{"formula": "wurtzite GaN", "sg": "P63mc", "case": "Al on Ga's site next to Mn on Ga's site, charge +1, spin 3/2, about C1 symmetry, nucleus: Mn with 4 N at 1.87 to 1.93 Å, part of the defect and with the most spin", "xc": "HSE06", "remark": "transition-metal guests' couplings missed their lab check; the orbital term is left out, and may be large", "A_iso(⁵⁵Mn) [MHz]": -85.9, "dipolar part T of the ⁵⁵Mn hyperfine interaction (A∥ = a_iso + 2T) [MHz]": -27.2}
{"formula": "periclase (magnesium monoxide)", "case": "Mn_Mg, charge 0, spin 5/2, about Oh symmetry, nucleus: Mn with 6 O at 2.16 Å, part of the defect and with the most spin", "xc": "PBEsol on HSE06 geometries", "remark": "transition-metal guests' couplings missed their lab check; the orbital term is left out, and may be large", "A_iso(⁵⁵Mn) [MHz]": -131, "dipolar part T of the ⁵⁵Mn hyperfine interaction (A∥ = a_iso + 2T) [MHz]": 0.00}
{"formula": "hafnon (hafnium(IV) silicate)", "case": "Mn_Hf, charge +1, spin 2, about Cs symmetry, nucleus: Mn with 6 O at 1.89 to 2.10 Å, part of the defect and with the most spin", "xc": "r²SCAN on HSE06 geometries", "remark": "transition-metal guests' couplings missed their lab check; the ground state is unsure; the orbital term is left out, and may be large", "A_iso(⁵⁵Mn) [MHz]": -93.1, "dipolar part T of the ⁵⁵Mn hyperfine interaction (A∥ = a_iso + 2T) [MHz]": 3.82}
{"formula": "Si2N2O", "sg": "Cmc21", "case": "Mn on Si's site, charge -2, spin 5/2, about C1 symmetry, nucleus: Mn with 1 O at 1.92 Å and 3 N at 1.99 to 2.02 Å, part of the defect and with the most spin", "xc": "r²SCAN on HSE06 geometries", "remark": "transition-metal guests' couplings missed their lab check; the orbital term is left out, and may be large", "A_iso(⁵⁵Mn) [MHz]": -89.4, "dipolar part T of the ⁵⁵Mn hyperfine interaction (A∥ = a_iso + 2T) [MHz]": 1.18}